Simulation summary

GGA-PBEsol run on hexagonal FeNiGe₂ in P6/mmm, no. 191, 2 + 2 superlattice finished: ΔE_f = -0.26 eV atom⁻¹
WC run on monoclinic Ba₂HFI₂ in P2₁/m, no. 11, 2 + 2 superlattice (remark: doubtful: it includes the strain energy of another functional's geometry) finished: ΔE_f = -2.18 eV atom⁻¹
PET-OMat-S (machine-learned potential) run on monoclinic VCrB₂ in C2/m, no. 12, 2 + 2 superlattice finished: bulk modulus B_0 = 266 GPa
MACE-MPA-0 (machine-learned potential) run on orthorhombic ZrTiTa₂Co₂ in Cmmm, no. 65, 1 + 1 superlattice finished: bulk modulus B_0 = 178 GPa